Calculations on a sheet of BP in P63/mmc (2 layers) with rev-vdW-DF2 (remark: doubtful: the k-points may have missed a band edge, or a crossing of bands) yield a VBM depth below vacuum of 5.37 eV.

Calculations on a (11-20)-oriented YAlN2 surface in No. 166 (9.6 Å film) with revTPSS yield a VBM depth below vacuum of 3.21 eV.